1. ordered Mg$_{0.75}$Hg$_{0.25}$Se in P$\bar{4}$3m, electron transport: HSE06 with spin–orbit coupling highest power factor over relaxation time (300 K) 1.7 ×10¹⁰ W/(m K² s), highest power factor over relaxation time (600 K) 4.6 ×10¹⁰ W/(m K² s), highest power factor over relaxation time (900 K) 9.8 ×10¹⁰ W/(m K² s)